According to PBEsol, AlB2-type zirconium diboride has a ρλ figure of merit for c-axis transport of 24.87 10⁻¹⁶ Ω m². According to r2SCAN, Li5Se [No. 189] has a ρλ figure of merit for c-axis transport of 26.63 10⁻¹⁶ Ω m². According to PBEsol, MgAgCu [No. 129] (remark: doubtful: it relaxed to a cell whose proportions differ from the given one's by over 8%) has a ρλ figure of merit for c-axis transport of 10.01 10⁻¹⁶ Ω m². At the r2SCAN level, BaAl5 [No. 191] shows a ρλ figure of merit for c-axis transport of 33.33 10⁻¹⁶ Ω m². At the r2SCAN level, Pd2AuAgSn [No. 156] (on the lattice of Pd2AuInSn) shows a ρλ figure of merit for c-axis transport of 15.07 10⁻¹⁶ Ω m². According to BEEF-vdW, AgCuAl2 [I-4m2] (remark: doubtful) has a ρλ figure of merit for c-axis transport of 9.077 10⁻¹⁶ Ω m². At the r2SCAN level, NbPt2Al3 [No. 123] shows a ρλ figure of merit for c-axis transport of 15.26 10⁻¹⁶ Ω m². At the r2SCAN level, Ba2MgAu [No. 156] shows a ρλ figure of merit for c-axis transport of 18.91 10⁻¹⁶ Ω m². At the r2SCAN level, Sr2PtCuAs2 [No. 187] shows a ρλ figure of merit for c-axis transport of 282.4 10⁻¹⁶ Ω m². According to r2SCAN, SrZn2SnSi [No. 107] has a ρλ figure of merit for c-axis transport of 45.76 10⁻¹⁶ Ω m². At the r2SCAN level, SrMg3Cu2 [No. 191] (on the lattice of SrMg3Ag2) shows a ρλ figure of merit for c-axis transport of 9.843 10⁻¹⁶ Ω m². At the r2SCAN level, LaZr3 [No. 123] shows a ρλ figure of merit for c-axis transport of 14.80 10⁻¹⁶ Ω m². At the PBEsol level, YAgAs [No. 194] shows a ρλ figure of merit for c-axis transport of 10.82 10⁻¹⁶ Ω m². At the PBEsol level, Pd4Mo [R-3m] (on the lattice of Ta4Mo) shows a ρλ figure of merit for c-axis transport of 20.12 10⁻¹⁶ Ω m². At the r2SCAN level, Zn2Sc2Zr [No. 139] (on the lattice of Mg2Sc2Zr) shows a ρλ figure of merit for c-axis transport of 27.93 10⁻¹⁶ Ω m². At the r2SCAN level, La2Rh3Ge [No. 166] shows a ρλ figure of merit for c-axis transport of 10.75 10⁻¹⁶ Ω m². At the PBEsol level, In3Ga [No. 139] shows a ρλ figure of merit for c-axis transport of 7.217 10⁻¹⁶ Ω m². According to r2SCAN+D3(BJ)-ATM, ZrTiC2 [No. 123] has a ρλ figure of merit for c-axis transport of 26.49 10⁻¹⁶ Ω m². According to r2SCAN, SrRuGe3 [No. 107] has a ρλ figure of merit for c-axis transport of 18.06 10⁻¹⁶ Ω m². According to PBEsol, Mg3Hf2Ru [No. 123] has a ρλ figure of merit for c-axis transport of 23.32 10⁻¹⁶ Ω m². According to r2SCAN, SrRh2Sn2 [No. 139] (on the lattice of SrAg2Sn2) has a ρλ figure of merit for c-axis transport of 21.03 10⁻¹⁶ Ω m². According to r2SCAN, TiIr2Zn [No. 123] has a ρλ figure of merit for c-axis transport of 29.06 10⁻¹⁶ Ω m². According to r2SCAN, Y3AuZn2 [No. 164] has a ρλ figure of merit for c-axis transport of 19.81 10⁻¹⁶ Ω m². According to PBEsol, Y3N2 [No. 166] has a ρλ figure of merit for c-axis transport of 74.30 10⁻¹⁶ Ω m². At the r2SCAN+D3(BJ)-ATM level, RhPdZnAl [No. 99] shows a ρλ figure of merit for c-axis transport of 20.65 10⁻¹⁶ Ω m². At the r2SCAN level, HfNi2Si2 [I4/mmm] (-2% uniaxial strain along [001]) shows a ρλ figure of merit for c-axis transport of 7.171 10⁻¹⁶ Ω m², a strain-induced change in total energy of 2.767 meV/atom and a uniaxial stress (tension positive) of -3.500 GPa. At the PBEsol level, CoAl4 [No. 139] shows a ρλ figure of merit for c-axis transport of 10.58 10⁻¹⁶ Ω m². According to PBEsol, Co2Si3 [No. 164] has a ρλ figure of merit for c-axis transport of 21.33 10⁻¹⁶ Ω m². According to r2SCAN, LaZn4 [No. 139] (on the lattice of LaAu4) has a ρλ figure of merit for c-axis transport of 16.49 10⁻¹⁶ Ω m². According to r2SCAN, SrTiPt [P4/nmm] (on the lattice of SrHfPt) has a ρλ figure of merit for c-axis transport of 116.2 10⁻¹⁶ Ω m². According to PBEsol, BaCu2Sn [R-3m] (on the lattice of BaAu2Sn) has a ρλ figure of merit for c-axis transport of 61.65 10⁻¹⁶ Ω m². According to PBEsol, MgTi2Zn [No. 99] (remark: doubtful: two programs disagree under PBEsol) has a ρλ figure of merit for c-axis transport of 13.49 10⁻¹⁶ Ω m².